r²SCAN run on ilmenite-type zinc metagermanate in R-3, no. 148 finished: magnetization M = 0.00 μB/atom
r²SCAN run on Li4SeO5 in C2/c, no. 15 finished: magnetization M = 0.00 μB/atom
r²SCAN run on Ce4Ni15Al5 in Cmmm, no. 65 (remark: the magnetic order is undecided) finished: magnetization M = 0.07 μB/atom
r²SCAN run on K2Ti2Sb2O in I4/mmm finished: magnetization M = 0.00 μB/atom
r2SCAN+D4 run on HfNI in Pmmn finished: magnetization M = 0.00 μB/atom
r2SCAN+rVV10 run on ThCr2Si2-type TlCo2Se2 finished: magnetization M = 0.00 μB/atom
r²SCAN run on TiCu4Be in R3m, no. 160 finished: magnetization M = 0.00 μB/atom
r2SCAN+rVV10 run on NaGaSe2 in I-42d, no. 122 finished: magnetization M = 0.00 μB/atom
r²SCAN run on BaHfTe3 in P63/mmc finished: magnetization M = 0.00 μB/atom
PBEsol run on Ca2Hg2FeO5 in R-3m, no. 166 finished: magnetization M = 0.00 μB/atom
r²SCAN run on CoFeVO5 in C2/c, no. 15 finished: magnetization M = 0.00 μB/atom
r2SCAN+rVV10 run on CaNiGa2 in Cmcm, no. 63 finished: magnetization M = 0.00 μB/atom
HSE06 run on Lu5Ag3F18 in P-6 finished: magnetization M = 0.00 μB/atom
PBE run on CePd3Ga2 in P6/mmm, no. 191 finished: magnetization M = 0.19 μB/atom
r2SCAN+rVV10 run on Gd2ZnSb4 in P-4m2, no. 115 finished: magnetization M = 0.00 μB/atom
r2SCAN+U run on LiCrO(AsO4) in Pc, no. 7 (remark: the magnetic order is undecided) finished: magnetization M = 0.25 μB/atom